First-principles data

Task: estimate the r²SCAN with semicore states result for an O atom (bonded to 1 In and 2 Ga at 1.84 to 2.26 Å) in amorphous InGaZnO_x (In/Ga/Zn molar ratio 2/3/1) (defect-free, quenched sample 3) (remark: such values missed their lab check; a learned potential made the glass).
Answer: nuclear quadrupole coupling constant C_Q of ¹⁷O 6.35 MHz

Q: What does DFT-r2SCAN give for an O atom (neighbours Ga at 1.83 Å (which has 4 O), Ga at 1.90 Å (5 O), Zn at 2.02 Å (3 O); 3.66 Å from the defect) at an O vacancy holding one H (charge -1; as H on metal; the missing O was bonded to 1 In, 1 Ga and 1 Zn; nearest metals Ga at 1.8 Å, Zn at 2.1 Å, In at 2.6 Å, Zn at 3.0 Å and Ga at 3.2 Å) in amorphous InGaZnO_x (In/Ga/Zn molar ratio 1/2/1) (remark: such values missed their lab check; a learned potential made the glass; it may ionize in a larger cell; metals trap two of the electrons, and in HSE06 such forms are almost never as stable as charge +1; the sign means little, as η is near 1)?
A: The nuclear quadrupole coupling constant C_Q of ¹⁷O is -3.87 MHz and the electric field gradient asymmetry parameter is 0.94.

Task: estimate the r²SCAN with semicore states result for an O atom (bonded to 2 Ga and 2 Zn at 1.85 to 2.15 Å) (the higher in coupling of 2 such) in amorphous Ga-Zn oxide (Ga:Zn = 1:1) (defect-free, quenched sample 3) (remark: such values missed their lab check; a learned potential made the glass).
Answer: nuclear quadrupole coupling constant C_Q of ¹⁷O 2.31 MHz

Q: What does DFT-r2SCAN give for an O atom (bonded to 2 Ga and 1 Zn; 3.57 Å from the defect) at interstitial H (charge -1; as a hydroxyl; nearest metals Ga at 2.4 Å, Zn at 2.4 Å, In at 2.7 Å, Ga at 3.0 Å and Ga at 3.0 Å) in amorphous InGaZnO_x (In/Ga/Zn molar ratio 1/3/2) (remark: such values missed their lab check; a learned potential made the glass; metals trap two of the electrons, and in HSE06 such forms are almost never as stable as charge +1)?
A: The nuclear quadrupole coupling constant C_Q of ¹⁷O is 4.63 MHz and the electric field gradient asymmetry parameter is 0.71.

Task: estimate the LAK on r²SCAN geometries result for an O atom (bonded to 4 Zn at 1.91 to 2.08 Å) in amorphous Ga-Zn oxide (Ga:Zn = 1:2) (defect-free, quenched sample 4) (remark: such values missed their lab check; a learned potential made the glass).
Answer: nuclear quadrupole coupling constant C_Q of ¹⁷O -2.29 MHz

Task: estimate the HSE06 on r²SCAN geometries result for an O atom (bonded to 3 Ga; 2.85 Å from the defect) at an O vacancy (charge 0; the missing O was bonded to 3 Ga; nearest metals Ga at 1.4 Å, Ga at 1.7 Å, Ga at 2.1 Å, Ga at 3.1 Å and Ga at 3.6 Å) in amorphous indium-gallium oxide (1:5 In:Ga) (remark: such values missed their lab check; a learned potential made the glass).
Answer: nuclear quadrupole coupling constant C_Q of ¹⁷O 5.12 MHz

Task: estimate the DFT-r2SCAN result for an O atom (neighbours Ga at 1.85 Å (which has 5 O), Zn at 1.89 Å (4 O), Ga at 1.97 Å (4 O); 2.52 Å from the defect) at an O vacancy holding one H (charge +1; as H on metal; the missing O was bonded to 2 Ga and 1 Zn; nearest metals Ga at 1.6 Å, Zn at 1.9 Å, Ga at 2.1 Å, Zn at 3.4 Å and Zn at 3.7 Å) in amorphous gallium-zinc oxide (2:1 Ga:Zn) (remark: such values missed their lab check; a learned potential made the glass).
Answer: nuclear quadrupole coupling constant C_Q of ¹⁷O 4.87 MHz and electric field gradient asymmetry parameter 0.59

Task: estimate the HSE06 on r²SCAN geometries result for an O atom (bonded to 2 In, 1 Ga and 1 Zn; 3.98 Å from the defect) at interstitial H (charge +1; as a hydroxyl; nearest metals Ga at 2.3 Å, Ga at 2.6 Å, In at 2.8 Å, Zn at 2.9 Å and In at 3.0 Å) in non-crystalline InGaZnO4 formed by cooling at 3 kelvin per picosecond (remark: such values missed their lab check; a learned potential made the glass; includes a lasting rearrangement of the glass).
Answer: nuclear quadrupole coupling constant C_Q of ¹⁷O 3.77 MHz

Task: estimate the HSE06 on r²SCAN geometries result for an O atom (bonded to 1 In, 1 Ga and 1 Zn; 3.50 Å from the defect) at an O vacancy (charge +2; the missing O was bonded to 1 In and 2 Ga; nearest metals Ga at 1.9 Å, Ga at 2.1 Å, In at 2.1 Å, In at 3.3 Å and Ga at 3.5 Å) in amorphous In-Ga-Zn oxide (In:Ga:Zn = 3:2:1) (remark: such values missed their lab check; a learned potential made the glass; includes a lasting rearrangement of the glass).
Answer: nuclear quadrupole coupling constant C_Q of ¹⁷O 4.52 MHz

Task: estimate the r²SCAN with semicore states result for an O atom (bonded to 1 In, 1 Ga and 1 Zn at 1.83 to 2.09 Å) in amorphous In-Ga-Zn oxide (In:Ga:Zn = 1:4:1) (defect-free, quenched sample 5) (remark: such values missed their lab check; a learned potential made the glass).
Answer: nuclear quadrupole coupling constant C_Q of ¹⁷O 5.19 MHz

Q: What does r²SCAN with semicore states give for an O atom (bonded to 4 In at 2.17 to 2.22 Å) in amorphous indium-zinc oxide (5:1 In:Zn) (defect-free, quenched sample 6) (remark: such values missed their lab check; a learned potential made the glass)?
A: The nuclear quadrupole coupling constant C_Q of ¹⁷O is -1.51 MHz.

Q: What does DFT-r2SCAN give for an O atom (bonded to 1 In, 2 Ga and 1 Zn; 3.86 Å from the defect) at interstitial H (charge -1; as H on metal; nearest metals In at 1.8 Å, In at 2.3 Å, In at 2.7 Å, In at 3.0 Å and Ga at 3.2 Å) in amorphous In-Ga-Zn oxide (In:Ga:Zn = 3:1:1) (remark: such values missed their lab check; a learned potential made the glass; usually not the lowest form at this charge; the sign means little, as η is near 1)?
A: The nuclear quadrupole coupling constant C_Q of ¹⁷O is 3.20 MHz and the electric field gradient asymmetry parameter is 1.